Calculated properties

formula	space group	system	functional	volume [Å³ per atom]
ordered Mg0.75Cd0.25O	Pmmm	under uniaxial strain of +0.75% in the [100] direction	HSE	10.4